Simulation summary

[r²SCAN+U+rVV10] monoclinic tungsten tetrachloride (space group C2, #5): net magnetization = 0.00 Bohr magnetons per atom
[DFT (r2SCAN)] tetragonal NaO₅Rb₂Re (space group I4mm, #107): net magnetization = 0.00 Bohr magnetons per atom